Calculated properties

Ti4CrPd3 in P4/mmm, No. 123, (110)-oriented surface, d_slab = 8.3 Å
functional: DFT (PBEsol)
net spin moment: 0.1 μ_B/atom

ZrCu4Al in F-43m, No. 216, substitutional cadmium impurity at the aluminum site, 12.5% Cd doping
functional: DFT (PBEsol)
DOS within ~0.4 eV of EF: 0.524 states/eV per atom

ScTaRuFe in F-43m
functional: DFT (PBEsol)
K0: 208 GPa

Mn6Al11Tl in Amm2, No. 38, dopant pair: middle
functional: PBEsol+DMFT
remark: not the ground state
highest long-lived on-site d-electron moment in the paramagnetic (PM) phase: 2.289 μB
instantaneous d-shell moment (maximum over sites): 2.805 μB